First-principles data

HSE run on PbS3O10 (No. 60) finished: calculated band gap = 6.72 eV
r²SCAN run on InCu4Ge (No. 216) finished: unscreened plasma energy of free electrons = 6.24 eV, lowest plasmon = 13.90 eV, plasmonic quality −ε1/ε2 at 633 nm = 0.75, sunlight absorbed by an opaque piece = 26 %, daylight through a 10 nm film = 19 %, mean interband ε2 from 800 to 2500 nm = 72
r2SCAN+rVV10 run on Cs2Th(SH)2S2 (P-1) finished: energy above hull = 32 meV/atom, cohesive energy = 4.16 eV/atom, density = 4.13 g/cm³, formation energy with spin-orbit coupling = -1.393 eV/atom
r2SCAN+U shifted to the HSE06 gap run on AcMoP2O8 (No. 147) finished: onset of direct absorption at 1 per μm = 5.16 eV, calculated onset above band gap = 1.19 eV, onset of direct absorption at 10 per μm = 6.50 eV, direct absorption at 589 nm = 0.00 per μm, efficiency of an ideal solar cell 0.5 μm thick by direct absorption = 0.0 %
r²SCAN run on IrLa2Sr (No. 166), 193Ir Mössbauer effect finished: isomer shift against Ir metal (Ir) = 3.77 mm/s
r2SCAN+U+rVV10 shifted to the HSE06 gap run on C2H7FeO8P (P21/c) finished: refractive index at 589 nm (at 29° from a) = 1.60, refractive index at 589 nm (along b) = 1.71, refractive index at 589 nm (at 47° from c) = 1.74
r2SCAN+rVV10 run on ordered Cs0.5Rb1.5KSb (No. 156) finished: electron mass (in the ab plane) = 0.20 m_e, electron mass (along c) = 0.17 m_e
r²SCAN run on Au4Pd4Ta (No. 139) finished: volume = 16.2 Å³ per atom
r²SCAN run on Pd2CaSr4 (No. 46) finished: states at the Fermi level per eV per atom of its element (Sr 4d) = 0.56, states at the Fermi level per eV per atom of its element (Ca 3d) = 0.39, states at the Fermi level per eV per atom of its element (Pd 4d) = 0.056
r²SCAN run on Ga2Ru2Sc (No. 127) finished: wavelength (dip in reflectance) = 410 nm, reflectance (dip in reflectance) = 38 %
r²SCAN run on SnPd2Ca (No. 59), 119Sn Mössbauer effect finished: isomer shift against CaSnO3 or SnO2 (Sn) = 1.64 mm/s, quadrupole splitting (Sn) = -1.03 mm/s, field gradient Vzz (Sn) = 11.8 ×10²¹ V/m², field gradient's asymmetry (Sn) = 0.53
r²SCAN run on Zn3Ni6Mn (No. 11) finished: mean Bader charge (Mn) = 0.65 e, mean Bader charge (Ni) = -0.22 e, mean Bader charge (Zn) = 0.23 e
r²SCAN run on LaZrNi4Ga2 (P-6m2) finished: volume = 16.1 Å³ per atom
r²SCAN run on AlSc2Y (No. 71) finished: elastic constant (C11) = 99.3 GPa, elastic constant (C12) = 51.5 GPa, elastic constant (C13) = 36.4 GPa, elastic constant (C22) = 116 GPa, elastic constant (C23) = 15.1 GPa, elastic constant (C33) = 125 GPa
r2SCAN+rVV10 run on C27H29NO6S (No. 1) finished: gap slope with pressure = 13.9 meV/GPa, calculated gap slope with log volume = -0.17 eV, calculated least direct gap slope with log volume = -0.26 eV, hydrostatic bulk modulus = 12.5 GPa
r²SCAN run on ScLaGe (No. 129) finished: resistivity times mean free path along worst axis = 31.1 ×10⁻¹⁶ Ω m², spin polarisation of current = 37 %
r2SCAN+U+rVV10 run on V2HgCl4 (No. 12) finished: hole density of states mass = 5.8 m_e, effective density of valence states at 300 K = 3.5e+20 per cm³, distance to the next valence band of its spin = 0.34 eV
r²SCAN run on Ag6SrP2 (No. 123) finished: elastic constant (C11) = 120 GPa, elastic constant (C12) = 60.7 GPa, elastic constant (C13) = 69.4 GPa, elastic constant (C33) = 113 GPa, elastic constant (C44) = 30.6 GPa, elastic constant (C66) = 39.2 GPa
r²SCAN run on SmLi2SbS4 (No. 10) (remark: 4f levels left out) finished: energy above hull = 30 meV/atom, density = 4.10 g/cm³, formation energy with spin-orbit coupling = -1.397 eV/atom
r²SCAN run on Al6VTi (No. 123) finished: colour CIELAB (L*) = 78, colour CIELAB (a*) = -2, colour CIELAB (b*) = 5, colour CIELAB (C*) = 5
r²SCAN run on Al3GdCaO7 (No. 4) finished: electron effective mass = 28.00 electron masses
r²SCAN run on AlRu3Ta2 (No. 123) (remark: metallic, and in good metals electrons carry most of the heat) finished: bulk over shear modulus = 2.58, longitudinal sound speed = 5.44 km/s, transverse sound speed = 2.75 km/s, mean sound speed = 3.08 km/s, Debye temperature = 373 K, minimum lattice thermal conductivity = 1.0 W/(m K)
r2SCAN+rVV10 run on Rb6O2Se (No. 157) finished: nearest neighbours (Rb–O) = 2.74 Å, nearest neighbours (Rb–Se) = 3.35 Å
r²SCAN run on Rh6InGa5 (Cmmm) finished: interband ε2 (0.5 eV) = 12, interband ε2 (0.75 eV) = 19, interband ε2 (1 eV) = 20, interband ε2 (1.25 eV) = 18, interband ε2 (1.5 eV) = 17, interband ε2 (2 eV) = 14